crystal, system, method, Pt–N(NH3) distance [Å], length of the Pt–O(aqua) bond [Å]
aqueous [Pt(NH3)2(H2O)2]²⁺, "square planar, singlet", B3LYP-D4/C-PCM with no outer waters, 2.026, 2.090